HfSi4Ta3 (Pmmm, orthorhombic) by DFT (PBEsol) -> mean atomic volume 15.8 A^3/atom